hybrid DFT (HSE06) predicts that Sc6In2O in Fm-3m (remark: doubtful: it includes the strain energy of another functional's geometry) has a heat of formation of -1.0 eV/atom. PET-MAD-S 1.6 (machine-learned potential) gives TiTaW2Mo4 in R-3m a heat of formation of -0.1 eV/atom. r2SCAN+rVV10 predicts that Pd2CuIn in P4/mmm has a heat of formation of -0.4 eV/atom. hybrid DFT (HSE06) gives Cu3Ag in P-6m2 a heat of formation of 0.1 eV/atom. hybrid DFT (HSE06) gives Cs2TeCl4Br2 in I4/mmm a heat of formation of -1.3 eV/atom. hybrid DFT (HSE06) predicts that Ag2CS3 in P2_1/m (remark: doubtful: it includes the strain energy of another functional's geometry) has a heat of formation of 0.1 eV/atom. BLYP predicts that Hf2Nb2CN3 in P4mm (remark: doubtful: it includes the strain energy of another functional's geometry) has a heat of formation of -1.2 eV/atom. rev-vdW-DF2 predicts that Hf6TeSe3 in Amm2 (remark: doubtful: it includes the strain energy of another functional's geometry) has a heat of formation of -0.9 eV/atom. RPA@r2SCAN gives CaBi2O6 in P-31m a heat of formation of -1.5 eV/atom. PET-OMat-S (machine-learned potential) gives Cu2TlAlSe4 in I-42m a heat of formation of -0.4 eV/atom. MACE-MPA-0 (machine-learned potential) predicts that AlVW in P3m1 has a heat of formation of -0.1 eV/atom. MS0 gives In4AsPBi2 in I-4 a heat of formation of -0.1 eV/atom. hybrid DFT (HSE06) gives ZrVC in C2/m a heat of formation of -0.6 eV/atom. SCAN gives MgZnGaAl2 in I4mm (remark: doubtful: it includes the strain energy of another functional's geometry) a heat of formation of -0.1 eV/atom. optB88-vdW predicts that In6AlSb7 in R3m (remark: doubtful: it includes the strain energy of another functional's geometry) has a heat of formation of -0.1 eV/atom. optB86b-vdW gives AuCu5Sn2 in Amm2 (remark: doubtful: it includes the strain energy of another functional's geometry) a heat of formation of 0.0 eV/atom. BEEF-vdW predicts that SrMgZn3 in I-4m2 has a heat of formation of -0.2 eV/atom. hybrid DFT (HSE06) gives NiAu2Zn3 in P4/mmm a heat of formation of -0.2 eV/atom. hybrid DFT (HSE06) gives Cs3Li3P2 in R-3m a heat of formation of -0.5 eV/atom. DFT (r2SCAN) predicts that Cu2InBS4 in I-4 has a heat of formation of -0.5 eV/atom. PET-OMAD-S (machine-learned potential) predicts that L12 TiZn3 has a heat of formation of -0.2 eV/atom. optPBE-vdW predicts that In2AlP3 in Cm has a heat of formation of -0.1 eV/atom. MACE-MPA-0 (machine-learned potential) gives TaPt5 in C2/m a heat of formation of -0.5 eV/atom. PET-MAD-S 1.6 (machine-learned potential) gives Cs2SnCl3I in I4mm a heat of formation of -1.7 eV/atom. r2SCAN+SOC predicts that ordered CsPbBr1.5Cl1.5 in Cm has a heat of formation of -1.6 eV/atom. MACE-MPA-0 (machine-learned potential) predicts that SrMg3S4 in Cmmm has a heat of formation of -1.5 eV/atom. MACE-MPA-0 (machine-learned potential) predicts that Y2Au3Zn in R-3m has a heat of formation of -0.6 eV/atom. hybrid DFT (HSE06) predicts that Ca3MoO6 in R3 (remark: doubtful: it includes the strain energy of another functional's geometry) has a heat of formation of -2.7 eV/atom. MACE-MPA-0+D3(BJ) (machine-learned potential) gives IrRh2P3I5Cl in Cm a heat of formation of -0.6 eV/atom. hybrid DFT (HSE06) gives Cd4Zn3S6Se in R3m a heat of formation of -0.8 eV/atom. DFT (LDA) predicts that Ba4SrO5 in I4/m (remark: doubtful: it includes the strain energy of another functional's geometry) has a heat of formation of -2.9 eV/atom. AM05 predicts that KAlC2O6 in R-3 (remark: doubtful: it includes the strain energy of another functional's geometry) has a heat of formation of -1.9 eV/atom.